A two-dimensional crystal of Sb2AsPO8 was studied in MACE-MPA-0 (machine-learned potential), where its ΔE_mix vs. isostructural 2D SbAsO4 and 2D SbPO4 equals 3.911 meV per atom.